Zn₇S₂Te₅ (R3m), Te_Zn⁰ center (site 7 of 7), 42-atom supercell, elemental reference states | LDA (remark: doubtful: it includes the strain energy of another functional's geometry) | formation enthalpy: 1.6 eV
Ga₆AlAs₆Sb (R3m), Va_As⁰ center (site 5 of 6), 42-atom supercell, elemental reference states | LDA (remark: doubtful: it includes the strain energy of another functional's geometry) | formation enthalpy: 3.4 eV
Y₂AuZn₇ (P4̄m2), Zn_Y⁰ center, 30-atom supercell, elemental reference states | PET-MAD-S 1.6 (machine-learned potential) (remark: doubtful: it relaxed to a cell whose proportions differ from the given one's by over 8%) | formation enthalpy: 3.3 eV
Ta₃Cr (P4/mmm), Bᵢ⁰ center, Cr-rich environment, 32 atoms per supercell | r²SCAN | formation enthalpy: -0.3 eV
La₂Ni₄AgP₃ (P4̄m2), La_Ni⁰ center (site 1 of 3), 30-atom supercell, elemental reference states | r²SCAN | formation enthalpy: 2.3 eV
MgInBr3 (Pnma), neutral Mg vacancy, 40-atom cell, from the pure elements | GGA-PBEsol | formation enthalpy: 3.4 eV
Y₈SbAs₃Te₄ (R3̄m), Va_As⁰ center, 32-atom supercell, elemental reference states | r2SCAN+SOC (remark: doubtful: it includes the strain energy of another functional's geometry) | formation enthalpy: 4.7 eV
HfSnS2Te2 (P3m1), neutral Sn vacancy (next to 6 S), 36-atom cell, from the pure elements | OFR2 (remark: doubtful: it includes the strain energy of another functional's geometry) | formation enthalpy: 6.0 eV
Ag₃As₂O₈ (P1̄), Liᵢ⁰ center, 26-atom supercell, elemental reference states | LDA (remark: doubtful: it includes the strain energy of another functional's geometry) | formation enthalpy: -4.0 eV
Ca₂MgAg₃Al₄ (P4̄m2), Al_Ag⁰ center (5-fold site), 30-atom supercell, elemental reference states | r²SCAN (remark: doubtful: it includes the strain energy of another functional's geometry) | formation enthalpy: -0.2 eV
ordered Sn₀.₆Ge₀.₁Si₀.₃ (R3m), Sn_Si⁰ center (next to 1 Ge and 3 Si), 30-atom supercell, elemental reference states | HSE (remark: doubtful: it includes the strain energy of another functional's geometry) | formation enthalpy: -0.7 eV
Hf₂Zr₂TaSe₁₀ (P3̄m1), Ta_Zr⁰ center, 45-atom supercell, elemental reference states | PET-OMAD-S (machine-learned potential) (remark: doubtful: it includes the strain energy of another functional's geometry) | formation enthalpy: 1.9 eV
Mg₂Ni₃As (R3̄m), As_Ni⁰ center, 24-atom supercell, elemental reference states | PET-OMat-S (machine-learned potential) | formation enthalpy: 1.2 eV
B₅PAs₂Sb₂ (Imm2), Oᵢ⁰ center, 50-atom supercell, elemental reference states | MACE-MPA-0 (machine-learned potential) | formation enthalpy: -1.4 eV
cobalt(III) chloride, Cl_Co⁰ center in a sheet, Cl-rich environment, 32 atoms per supercell | SevenNet-0+D3(BJ) (machine-learned potential) (remark: doubtful) | formation enthalpy: 0.9 eV
Cd₁₀SSe₅Te₄ (P1), Cuᵢ⁰ center, 40-atom supercell, elemental reference states | r²SCAN | formation enthalpy: 1.7 eV
LaRhAsO (P4/nmm), Va_La⁰ center, 32-atom supercell, elemental reference states | r²SCAN | formation enthalpy: 6.4 eV
Mg₂Pb₃S₄Se (C2/m), Va_Mg⁰ center, 30-atom supercell, elemental reference states | LDA (remark: doubtful: it includes the strain energy of another functional's geometry) | formation enthalpy: 3.7 eV
Ta₂Ru (Cmcm), Va_Ta⁰ center (next to 4 Ru and 10 Ta), Ru-rich environment, 36 atoms per supercell | BEEF-vdW (remark: doubtful: it includes the strain energy of another functional's geometry) | formation enthalpy: 1.9 eV
VRhSb (F-43m), neutral Sb-on-Rh antisite, 24-atom cell, from the pure elements | LDA (remark: doubtful: it includes the strain energy of another functional's geometry) | formation enthalpy: 4.6 eV
ScInAl (P6̄m2), In_Sc⁰ center, 36-atom supercell, elemental reference states | HSE (remark: doubtful: it includes the strain energy of another functional's geometry) | formation enthalpy: 2.1 eV
K₂NiPbN₆O₁₂ (Fm3̄), Va_K⁰ center, 44-atom supercell, elemental reference states | GGA-PBEsol | formation enthalpy: 3.0 eV
Ti₃Pd₄Al (Pmma), Va_Ti⁰ center (site 3 of 3), 32-atom supercell, elemental reference states | HSE (remark: doubtful: it includes the strain energy of another functional's geometry) | formation enthalpy: 1.2 eV
LaNiGa (P63/mmc), neutral Ga vacancy, 24-atom cell, from the pure elements | WC (remark: doubtful: it includes the strain energy of another functional's geometry) | formation enthalpy: 2.2 eV
Ca₄RhPd₃ (P4/mmm), Va_Pd⁰ center (site 2 of 3), 32-atom supercell, elemental reference states | rev-vdW-DF2 (remark: doubtful: it includes the strain energy of another functional's geometry) | formation enthalpy: 1.2 eV
Na₂MnZrSe₄ (P2/m), Va_Na⁰ center (site 1 of 2), 32-atom supercell, elemental reference states | PET-OMat-S (machine-learned potential) (remark: not the ground state) | formation enthalpy: 1.6 eV
Zr5Zn2Sn (Fmmm), neutral Zr vacancy (11-fold site), 32-atom cell, from the pure elements | HSE (remark: doubtful: it includes the strain energy of another functional's geometry) | formation enthalpy: 1.9 eV
copper selenophosphate (P4̄3m), Va_Se⁰ center, 32-atom supercell, elemental reference states | GGA-PBEsol | formation enthalpy: 1.4 eV
TiSbSe4, neutral Se vacancy (next to 2 Sb and 1 Ti) in a sheet, 36-atom cell, from the pure elements | GGA-PBEsol | formation enthalpy: 0.4 eV
HfGaAl₂ (I4/mmm), Hf_Al⁰ center, 36-atom supercell, elemental reference states | r²SCAN | formation enthalpy: 1.2 eV
Ge₂Sb₄STe₇ (Cm), Va_Te⁰ center (site 5 of 7), 42-atom supercell, elemental reference states | optB86b-vdW (remark: doubtful: it includes the strain energy of another functional's geometry) | formation enthalpy: 1.5 eV
Mn₃GaVSe₈ (R3m), Va_Se⁰ center (next to 3 Mn), 26-atom supercell, elemental reference states | r²SCAN (remark: doubtful) | formation enthalpy: 1.4 eV